orthorhombic GaO in No. 71 / HSE06 / ion-clamped dielectric constant 4.25 / refractive index (RI) 2.06 / n_max − n_min 0.127 / normal-incidence reflectivity from ε∞ 0.120 / αel 3.32 Å³ per formula unit
cubic MgMnCr4Se8 in No. 216 / r²SCAN and HSE06 / ion-clamped dielectric constant 8.29 / ionic permittivity 2.29 / refractive index (RI) 2.88 / n_max − n_min 0.000 / normal-incidence reflectivity from ε∞ 0.235 / αel 51.6 Å³ per formula unit
monoclinic LiCeO2 in No. 14 / r²SCAN+U and HSE06 / ion-clamped dielectric constant 4.08 / ionic permittivity 17.2 / refractive index (RI) 2.02 / n_max − n_min 0.015 / normal-incidence reflectivity from ε∞ 0.114 / αel 6.14 Å³ per formula unit
orthorhombic La2AgInS5 in No. 36 / HSE06 / ion-clamped dielectric constant 7.06 / refractive index (RI) 2.66 / n_max − n_min 0.045 / normal-incidence reflectivity from ε∞ 0.205 / αel 32.6 Å³ per formula unit
orthorhombic Ba4B2ON4 in No. 64 / r2SCAN / ion-clamped dielectric constant 4.24 / ionic permittivity 13.2 / refractive index (RI) 2.06 / n_max − n_min 0.050 / normal-incidence reflectivity from ε∞ 0.120 / αel 26.2 Å³ per formula unit
β-BBO (BaB2O4) / r2SCAN / ion-clamped dielectric constant 2.69 / ionic permittivity 4.89 / refractive index (RI) 1.64 / n_max − n_min 0.118 / normal-incidence reflectivity from ε∞ 0.059 / αel 8.31 Å³ per formula unit; vs experiment: refractive index 1.66 (β, single crystal), size of the birefringence 0.12 (β, single crystal, at 532 nm)
hexagonal Na3Ca3InP4 in No. 186 / HSE06 / ion-clamped dielectric constant 6.41 / refractive index (RI) 2.53 / n_max − n_min 0.117 / normal-incidence reflectivity from ε∞ 0.188 / αel 41.3 Å³ per formula unit
monoclinic AgRhF6 in No. 14 / PBEsol+U / ion-clamped dielectric constant 6.15 / ionic permittivity 2.83 / refractive index (RI) 2.48 / n_max − n_min 0.970 / normal-incidence reflectivity from ε∞ 0.181 / αel 16.9 Å³ per formula unit
cubic Ba2ZnTeO6 in No. 225 / r2SCAN / ion-clamped dielectric constant 4.28 / ionic permittivity 14.1 / refractive index (RI) 2.07 / n_max − n_min 0.000 / normal-incidence reflectivity from ε∞ 0.121 / αel 16.9 Å³ per formula unit
monoclinic CaLaFeMoO6 in No. 7 / r²SCAN+U and HSE06 / ion-clamped dielectric constant 6.64 / ionic permittivity 24.1 / refractive index (RI) 2.58 / n_max − n_min 0.163 / normal-incidence reflectivity from ε∞ 0.194 / αel 19.0 Å³ per formula unit
tetragonal ZnBeTe2 in No. 115 / HSE06 / ion-clamped dielectric constant 7.08 / refractive index (RI) 2.66 / n_max − n_min 0.012 / normal-incidence reflectivity from ε∞ 0.206 / αel 16.1 Å³ per formula unit
monoclinic LuP3O9 in No. 9 / r2SCAN / ion-clamped dielectric constant 2.47 / ionic permittivity 3.15 / refractive index (RI) 1.57 / n_max − n_min 0.022 / normal-incidence reflectivity from ε∞ 0.050 / αel 14.6 Å³ per formula unit
trigonal AgCoRhF6 in No. 149 / r²SCAN+U and HSE06 / ion-clamped dielectric constant 2.66 / ionic permittivity 2.69 / refractive index (RI) 1.63 / n_max − n_min 0.080 / normal-incidence reflectivity from ε∞ 0.058 / αel 10.8 Å³ per formula unit
orthorhombic C6H6AgClO4 in No. 63 / r²SCAN and r²SCAN+rVV10 / ion-clamped dielectric constant 3.10 / ionic permittivity 2.29 / refractive index (RI) 1.76 / n_max − n_min 0.195 / normal-incidence reflectivity from ε∞ 0.076 / αel 17.4 Å³ per formula unit
monoclinic CsV3[BP2O8(OH)2]2·2H2O in No. 12 / HSE06 / ion-clamped dielectric constant 2.78 / refractive index (RI) 1.67 / n_max − n_min 0.023 / normal-incidence reflectivity from ε∞ 0.063 / αel 37.2 Å³ per formula unit
orthorhombic BaSeO3 in No. 62 / HSE06 / ion-clamped dielectric constant 3.08 / refractive index (RI) 1.76 / n_max − n_min 0.053 / normal-incidence reflectivity from ε∞ 0.075 / αel 8.56 Å³ per formula unit
monoclinic MnSe2O5 in No. 15 / r²SCAN+U and HSE06 / ion-clamped dielectric constant 3.47 / ionic permittivity 6.55 / refractive index (RI) 1.86 / n_max − n_min 0.250 / normal-incidence reflectivity from ε∞ 0.091 / αel 12.3 Å³ per formula unit
orthorhombic SrMgH4 in No. 36 / r2SCAN / ion-clamped dielectric constant 3.80 / ionic permittivity 8.44 / refractive index (RI) 1.95 / n_max − n_min 0.020 / normal-incidence reflectivity from ε∞ 0.104 / αel 8.57 Å³ per formula unit
tetragonal MgAs4 in No. 92 / r2SCAN / ion-clamped dielectric constant 11.2 / ionic permittivity 3.24 / refractive index (RI) 3.35 / n_max − n_min 0.096 / normal-incidence reflectivity from ε∞ 0.292 / αel 21.7 Å³ per formula unit
delafossite CuScO2 in No. 166 / r2SCAN / ion-clamped dielectric constant 5.51 / ionic permittivity 7.01 / refractive index (RI) 2.35 / n_max − n_min 0.190 / normal-incidence reflectivity from ε∞ 0.162 / αel 7.29 Å³ per formula unit
PtSnS4 in C2/m / r²SCAN and r²SCAN+rVV10 / ion-clamped dielectric constant 9.14 / ionic permittivity 3.75 / refractive index (RI) 3.02 / n_max − n_min 0.752 / normal-incidence reflectivity from ε∞ 0.253 / αel 21.9 Å³ per formula unit
Er2Zn(SO4)2(TeO3)2 in P-1 / HSE06 / ion-clamped dielectric constant 3.17 / refractive index (RI) 1.78 / n_max − n_min 0.095 / normal-incidence reflectivity from ε∞ 0.079 / αel 28.1 Å³ per formula unit
tetragonal Ba4CaF10 in No. 87 / HSE06 / ion-clamped dielectric constant 2.20 / refractive index (RI) 1.48 / n_max − n_min 0.001 / normal-incidence reflectivity from ε∞ 0.038 / αel 18.9 Å³ per formula unit
monoclinic BaLaGaSe4 in No. 11 / r²SCAN and r²SCAN+rVV10 (remark: has imaginary modes) / ion-clamped dielectric constant 6.14 / refractive index (RI) 2.48 / n_max − n_min 0.114 / normal-incidence reflectivity from ε∞ 0.181 / αel 30.3 Å³ per formula unit / highest infrared-active longitudinal optical mode frequency 283 1/cm